intermetallic ReIrAl$_3$ (0 0 1) (space group #141) (sites: 2) was studied in RPA, on RPBE's structures, where its CO adsorption energy E$_{ads}$ calculated within the random-phase approximation (RPA) equals -0.42 eV. intermetallic UPt$_6$Pb (space group #123) was studied in DFT-r2SCAN, where its formation energy from the elements equals -0.48 eV per atom. Within r2SCAN+rVV10, intermetallic VGa$_2$Al (space group #139) is found to have a magnetization M of 0.00 Bohr magnetons per atom. the copper aluminum tin arsenide CuAl$_2$Sn$_2$As$_5$ (space group #5) was studied in r2SCANh, where its calculated electronic band gap equals 1.04 eV.